Calculated properties

Calculations on MoSSe on MoSe2 with HSE06 with r2SCAN's spin-orbit shift yield a theoretical bandgap of MoSe2 of 1.79 eV and a theoretical bandgap of MoSSe of 1.94 eV. Calculations on TiGe2(001) with a Pt(111) overlayer, coincidence cell 3 with r2SCAN+rVV10 yield a work of separation of 4.78 J m-2, a d_min (film–substrate) of 2.51 angstrom and a work function of Pt minus that of TiGe2 of 1.84 eV. With r²SCAN, we obtain for Li2SrSiO4 [I-42m] an enthalpy of formation of -2.89 eV/atom. Calculations on Fm-3m Co2FeAl(110) on Pnma LaGaO3(001), fit 2 with r2SCAN+rVV10 yield a d_min (film–substrate) of 1.86 angstrom and an interface dipole potential of 1.02 eV. Calculations on the Au(111)/ZnSiN2(010) interface, coincidence cell 2 with r2SCAN+rVV10 with HSE06 band edges (remark: this method failed a lab check: a barrier's change between two metals on one substrate) yield a Schottky barrier Φn of 2.62 eV and a Schottky barrier Φp of 2.26 eV. Calculations on the PrCd(110)/AlSb(110) interface with r2SCAN+rVV10 with HSE06 band edges (remark: this method failed a lab check: a barrier's change between two metals on one substrate; 4f levels left out) yield a Schottky barrier Φn of 0.782 eV and a Schottky barrier Φp of 0.772 eV. With r2SCAN+rVV10 with HSE06 band edges, we obtain for the Pt(111)/hexagonal BN(0001) interface (remark: this method failed a lab check: a barrier's change between two metals on one substrate) a Schottky barrier Φn of 3.75 eV and a Schottky barrier Φp of 1.77 eV. With r2SCAN+rVV10 with HSE06 band edges, we obtain for the CaZrO3(010)/CuScO2(11-20) heterointerface a ΔEv (CaZrO3 relative to CuScO2) of -2.05 eV and a ΔEc (CaZrO3 relative to CuScO2) of -0.0650 eV. Calculations on P63/mmc Ti(10-10) on P42/mnm SnO2(101) with r2SCAN+rVV10 (remark: this method failed a lab check: work of separation) yield a work of separation of 6.44 J m-2. With GGA-PBEsol, we obtain for CaCo2O4 [Pmmn] a total magnetic moment per atom of 0.00 μ_B/atom. Calculations on Fm-3m NiSi2(111) on F-43m BAs(111)B, fit 2 with r2SCAN+rVV10 yield a d_min (film–substrate) of 1.88 angstrom and an interface dipole potential of 0.113 eV. With r2SCAN+rVV10, we obtain for Fm-3m NaF(100) on Pnma Zr3N4(100) a work of separation of 0.979 J m-2, a d_min (film–substrate) of 2.15 angstrom and an interface dipole potential of -1.81 eV.